First-principles data

compound & symmetry & method & a-axis lattice constant [Å] & lattice parameter b [Å] & unit-cell parameter c [Å] & unit cell parameter beta [degrees] \\
\hline
In$_{2}$Na$_{2}$GeSe$_{6}$ & Cc, No. 9 & vdW-DF-cx & 12.704 & 8.177 & 12.801 & 108.78 \\